First-principles data

| crystal | system | functional | remark | result |
|---|---|---|---|---|
| isolated system of one neutral vanadium atom and one neutral rhodium atom | lowest-energy electronic solution found, classical scattering integral over the repulsive part of the pair potential, energy as E$_{CM}$ | scalar-relativistic ωB97M-V | not checked against measurements | σ$_{MT}$(E = 100 eV) 3.64 Å²; σ$_{MT}$(E = 300 eV) 2.37 Å²; σ$_{MT}$(E = 1000 eV) 1.35 Å²; σ$_{MT}$(E = 3000 eV) 0.705 Å² |
| an isolated pair of neutral V and Br atoms | lowest electronic state found, classical scattering by the repulsive part of the potential, by centre-of-mass energy | scalar-relativistic r2SCAN | not checked against measurements | σ$_{MT}$(E = 100 eV) 3.96 Å²; σ$_{MT}$(E = 300 eV) 2.41 Å²; σ$_{MT}$(E = 1000 eV) 1.22 Å²; σ$_{MT}$(E = 3000 eV) 0.603 Å² |
| an isolated pair of neutral Si and Ca atoms | lowest electronic state found, classical scattering by the repulsive part of the potential, by centre-of-mass energy | scalar-relativistic MP2 | not checked against measurements | σ$_{MT}$(E = 100 eV) 3.35 Å²; σ$_{MT}$(E = 300 eV) 1.85 Å²; σ$_{MT}$(E = 1000 eV) 0.791 Å²; σ$_{MT}$(E = 3000 eV) 0.343 Å² |
| isolated system of one neutral sodium atom and one neutral tantalum atom | lowest-energy electronic solution found, classical scattering integral over the repulsive part of the pair potential, energy as E$_{CM}$ | scalar-relativistic CCSD(T) | not checked against measurements; less sure, as one determinant describes the pair poorly | σ$_{MT}$(E = 100 eV) 3.59 Å²; σ$_{MT}$(E = 300 eV) 2.08 Å²; σ$_{MT}$(E = 1000 eV) 1.08 Å²; σ$_{MT}$(E = 3000 eV) 0.540 Å² |
| isolated system of one neutral xenon atom and one neutral osmium atom | lowest-energy electronic solution found, classical scattering integral over the repulsive part of the pair potential, energy as E$_{CM}$ | scalar-relativistic LDA | not checked against measurements | σ$_{MT}$(E = 100 eV) 5.75 Å²; σ$_{MT}$(E = 300 eV) 3.79 Å²; σ$_{MT}$(E = 1000 eV) 2.19 Å²; σ$_{MT}$(E = 3000 eV) 1.24 Å² |
| single gas-phase pair of neutral Fe atoms | lowest-energy electronic solution found, classical scattering integral over the repulsive part of the pair potential, energy as E$_{CM}$ | scalar-relativistic PBE0 | not checked against measurements | σ$_{MT}$(E = 100 eV) 2.89 Å²; σ$_{MT}$(E = 300 eV) 1.84 Å²; σ$_{MT}$(E = 1000 eV) 1.01 Å²; σ$_{MT}$(E = 3000 eV) 0.540 Å² |
| isolated system of one neutral neon atom and one neutral scandium atom | lowest-energy electronic solution found, classical scattering integral over the repulsive part of the pair potential, energy as E$_{CM}$ | scalar-relativistic MP2 | not checked against measurements | σ$_{MT}$(E = 100 eV) 2.59 Å²; σ$_{MT}$(E = 300 eV) 1.38 Å²; σ$_{MT}$(E = 1000 eV) 0.654 Å²; σ$_{MT}$(E = 3000 eV) 0.271 Å² |
| isolated system of one neutral gallium atom and one neutral niobium atom | lowest-energy electronic solution found, classical scattering integral over the repulsive part of the pair potential, energy as E$_{CM}$ | scalar-relativistic LDA | not checked against measurements | σ$_{MT}$(E = 100 eV) 4.19 Å²; σ$_{MT}$(E = 300 eV) 2.60 Å²; σ$_{MT}$(E = 1000 eV) 1.42 Å²; σ$_{MT}$(E = 3000 eV) 0.767 Å² |
| isolated system of one neutral zinc atom and one neutral gold atom | lowest-energy electronic solution found, classical scattering integral over the repulsive part of the pair potential, energy as E$_{CM}$ | scalar-relativistic MP2 | not checked against measurements | σ$_{MT}$(E = 100 eV) 4.66 Å² |
| isolated system of one neutral aluminum atom and one neutral nickel atom | lowest-energy electronic solution found, classical scattering integral over the repulsive part of the pair potential, energy as E$_{CM}$ | scalar-relativistic r2SCAN | not checked against measurements | σ$_{MT}$(E = 100 eV) 2.79 Å²; σ$_{MT}$(E = 300 eV) 1.70 Å²; σ$_{MT}$(E = 1000 eV) 0.824 Å²; σ$_{MT}$(E = 3000 eV) 0.379 Å² |
| isolated system of one neutral sulfur atom and one neutral arsenic atom | lowest-energy electronic solution found, classical scattering integral over the repulsive part of the pair potential, energy as E$_{CM}$ | scalar-relativistic MP2 | not checked against measurements | σ$_{MT}$(E = 100 eV) 3.54 Å²; σ$_{MT}$(E = 300 eV) 2.04 Å²; σ$_{MT}$(E = 1000 eV) 1.03 Å² |
| isolated system of one neutral beryllium atom and one neutral phosphorus atom | lowest-energy electronic solution found, classical scattering integral over the repulsive part of the pair potential, energy as E$_{CM}$ | scalar-relativistic Hartree-Fock | not checked against measurements | σ$_{MT}$(E = 100 eV) 1.66 Å²; σ$_{MT}$(E = 300 eV) 0.780 Å²; σ$_{MT}$(E = 1000 eV) 0.301 Å²; σ$_{MT}$(E = 3000 eV) 0.0973 Å² |
| an isolated pair of neutral Sc atoms | lowest electronic state found, classical scattering by the repulsive part of the potential, by centre-of-mass energy | scalar-relativistic r2SCAN | not checked against measurements | σ$_{MT}$(E = 100 eV) 3.33 Å²; σ$_{MT}$(E = 300 eV) 1.92 Å²; σ$_{MT}$(E = 1000 eV) 0.964 Å²; σ$_{MT}$(E = 3000 eV) 0.444 Å² |
| isolated system of one neutral antimony atom and one neutral rhenium atom | lowest-energy electronic solution found, classical scattering integral over the repulsive part of the pair potential, energy as E$_{CM}$ | scalar-relativistic MP2 | not checked against measurements | σ$_{MT}$(E = 100 eV) 5.64 Å² |
| isolated system of one neutral gallium atom and one neutral antimony atom | lowest-energy electronic solution found, classical scattering integral over the repulsive part of the pair potential, energy as E$_{CM}$ | scalar-relativistic CCSD(T) | not checked against measurements | σ$_{MT}$(E = 100 eV) 4.46 Å²; σ$_{MT}$(E = 300 eV) 2.89 Å² |
| an isolated pair of neutral Be and V atoms | lowest electronic state found, classical scattering by the repulsive part of the potential, by centre-of-mass energy | scalar-relativistic PBE0 | not checked against measurements | σ$_{MT}$(E = 100 eV) 1.72 Å²; σ$_{MT}$(E = 300 eV) 0.896 Å²; σ$_{MT}$(E = 1000 eV) 0.362 Å²; σ$_{MT}$(E = 3000 eV) 0.138 Å² |
| an isolated pair of neutral V and Pb atoms | lowest electronic state found, classical scattering by the repulsive part of the potential, by centre-of-mass energy | scalar-relativistic LDA | not checked against measurements | σ$_{MT}$(E = 100 eV) 4.83 Å²; σ$_{MT}$(E = 300 eV) 2.99 Å²; σ$_{MT}$(E = 1000 eV) 1.63 Å²; σ$_{MT}$(E = 3000 eV) 0.879 Å² |
| isolated system of one neutral tin atom and one neutral rhenium atom | lowest-energy electronic solution found, classical scattering integral over the repulsive part of the pair potential, energy as E$_{CM}$ | scalar-relativistic PBE0 | not checked against measurements | σ$_{MT}$(E = 100 eV) 5.61 Å²; σ$_{MT}$(E = 300 eV) 3.62 Å²; σ$_{MT}$(E = 1000 eV) 2.08 Å²; σ$_{MT}$(E = 3000 eV) 1.18 Å² |
| isolated system of one neutral cobalt atom and one neutral zirconium atom | lowest-energy electronic solution found, classical scattering integral over the repulsive part of the pair potential, energy as E$_{CM}$ | scalar-relativistic PBE0 | not checked against measurements | σ$_{MT}$(E = 100 eV) 3.54 Å²; σ$_{MT}$(E = 300 eV) 2.32 Å²; σ$_{MT}$(E = 1000 eV) 1.35 Å²; σ$_{MT}$(E = 3000 eV) 0.709 Å² |
| an isolated pair of neutral Cl and Mo atoms | lowest electronic state found, classical scattering by the repulsive part of the potential, by centre-of-mass energy | scalar-relativistic MP2 | not checked against measurements | σ$_{MT}$(E = 100 eV) 3.91 Å²; σ$_{MT}$(E = 300 eV) 2.40 Å²; σ$_{MT}$(E = 1000 eV) 1.22 Å²; σ$_{MT}$(E = 3000 eV) 0.588 Å² |
| an isolated pair of neutral K and W atoms | lowest electronic state found, classical scattering by the repulsive part of the potential, by centre-of-mass energy | scalar-relativistic r2SCAN | not checked against measurements | σ$_{MT}$(E = 100 eV) 4.29 Å²; σ$_{MT}$(E = 300 eV) 2.64 Å²; σ$_{MT}$(E = 1000 eV) 1.43 Å²; σ$_{MT}$(E = 3000 eV) 0.744 Å² |
| isolated system of one neutral bromine atom and one neutral yttrium atom | lowest-energy electronic solution found, classical scattering integral over the repulsive part of the pair potential, energy as E$_{CM}$ | scalar-relativistic LDA | not checked against measurements | σ$_{MT}$(E = 100 eV) 4.85 Å²; σ$_{MT}$(E = 300 eV) 2.93 Å²; σ$_{MT}$(E = 1000 eV) 1.52 Å²; σ$_{MT}$(E = 3000 eV) 0.805 Å² |
| an isolated pair of neutral Pd and Os atoms | lowest electronic state found, classical scattering by the repulsive part of the potential, by centre-of-mass energy | scalar-relativistic PBE0 | not checked against measurements | σ$_{MT}$(E = 100 eV) 4.97 Å²; σ$_{MT}$(E = 300 eV) 3.35 Å²; σ$_{MT}$(E = 1000 eV) 2.01 Å²; σ$_{MT}$(E = 3000 eV) 1.14 Å² |
| isolated system of one neutral tellurium atom and one neutral gold atom | lowest-energy electronic solution found, classical scattering integral over the repulsive part of the pair potential, energy as E$_{CM}$ | scalar-relativistic r2SCAN | not checked against measurements | σ$_{MT}$(E = 100 eV) 5.76 Å²; σ$_{MT}$(E = 300 eV) 3.86 Å²; σ$_{MT}$(E = 1000 eV) 2.25 Å²; σ$_{MT}$(E = 3000 eV) 1.26 Å² |